First-principles data

formula	symmetry	functional	remark	energy of mixing from CsKAgBiBr6 and CsKAgBiI6 in the F-43m structure [meV/atom]
tetragonal CsKAgBiI₂Br₄	I4̄m2	PBEsol+D3	doubtful: it includes the strain energy of another functional's geometry	9.525